Calculated properties

diamond cubic Si in Fd-3m, Bi on Si's site next to Se on Si's site, charge 0, spin 1/2, about C3v symmetry, nucleus: Se with 3 Si at 2.42 to 2.44 Å and 1 Bi at 3.16 Å, part of the defect, 2.42 Å from the atom with the most spin by DD-PBE0 on HSE06 geometries (remark: probably depends on the cell's size; the isotropic part lacks core polarization) → A_iso(⁷⁷Se) 758 MHz, axial part b of the ⁷⁷Se hyperfine interaction (A∥ = a_iso + 2b) 18.5 MHz